DFT results

Mg3Zn2Cd4Se9 (magnesium zinc cadmium selenide) (space group Cm); r2SCAN meta-GGA; theoretical density 4.748 g cm⁻³; mean nearest-neighbour distance 2.531 Å; cell length a 7.315 Å; cell length b 12.66 Å; length of lattice vector c 10.30 Å; lattice parameter β (conventional cell) 90.17 deg
Ga4PBiSb2 (space group P-42m); r2SCAN meta-GGA; theoretical density 5.821 g cm⁻³; mean nearest-neighbour distance 2.526 Å; cell length a 6.025 Å; length of lattice vector c 5.990 Å; average distance from Bi to its 4 nearest neighbors 2.691 Å; average distance from Sb to its 4 nearest neighbors 2.646 Å